Calculated properties

LaCoSb₂ (P4/nmm); DFT (PBEsol) (remark: the magnetic order is undecided); total magnetic moment per atom: 0.0 μB per atom
Li₂Sr₃Nb₄O₁₃ (I4/mmm); r2SCAN, from the optical spectrum; plasma frequency of the conduction electrons: 2.95 eV
huntite-type YGa₃(BO₃)₄; HSE06 hybrid DFT; computed band gap: 6.7 eV
Sr₃Al₃NbSi₂O₁₄ (P321); r2SCAN0; εs: 11
TiNbC₂ (R3̄m); r2SCAN meta-GGA; r2SCAN Fermi-surface spread of the superconducting gap Δk, including any spin-orbit correction: 37 %; r2SCAN London penetration depth λL in the clean limit, including any SOC correction: 42 nm; r2SCAN superconducting coherence length in the clean limit, including any spin-orbit correction: 120 nm; electron–phonon coupling constant times mean square phonon energy (r2SCAN, including any spin–orbit correction): 1313 meV²; logarithmic average phonon frequency ω_log: 36.4 meV
chalcopyrite LiGaTe₂(110) slab (I4̄2d); r2SCAN+rVV10; surface energy σ: 0.4 J m-2
Sc₄RhTe (Pnma); r2SCAN+rVV10; mass per unit volume: 5.32 g cm⁻³; decomposition energy (negative if stable): -2 meV per atom; atomization energy per atom: 5.04 eV per atom; density of states at the Fermi level: 0.69 per eV per atom
VRh₄Pt₄(411) slab (I4/mmm); r2SCAN meta-GGA; surface energy σ: 2.3 J m-2